r2SCAN run on BaNi4Sn12 (Im-3) finished: total DOS at the Fermi energy calculated with SOC = 0.46 per eV per atom
r2SCAN run on tetragonal Mg3AuZn2 (P4/mmm, no. 123) finished: total DOS at the Fermi energy calculated with SOC = 0.29 per eV per atom
r2SCAN run on Mg2In3Sn3 (Pmmm) finished: total DOS at the Fermi energy calculated with SOC = 0.41 per eV per atom
r2SCAN run on cubic Hf3Cu (Pm-3n, no. 223) finished: total DOS at the Fermi energy calculated with SOC = 1.03 per eV per atom, E_coh with spin-orbit coupling = 5.41 eV per atom
r2SCAN run on La3Pd2Au4 (C2/m) finished: total DOS at the Fermi energy calculated with SOC = 0.62 per eV per atom
r2SCAN run on monoclinic Li8AuCd3 (Cm, no. 8) finished: total DOS at the Fermi energy calculated with SOC = 0.35 per eV per atom
r2SCAN run on tetragonal Ir2NiGa (P4/mmm, no. 123) finished: total DOS at the Fermi energy calculated with SOC = 0.64 per eV per atom
r2SCAN+rVV10 run on TaSb3S8 (R-3m) finished: total DOS at the Fermi energy calculated with SOC = 0.37 per eV per atom